formula; system; theory; separation of the boron and bromine atoms between which the reaction forms a bond [Å]; Mayer bond order of the B–Br bond formed in the reaction
an intermediate of the gas-phase ligand exchange NbBr5 + BCl3 → NbBr4Cl + BBrCl2; singlet, with both the old and the new bonds; ωB97X-D3(BJ); 2.13; 0.75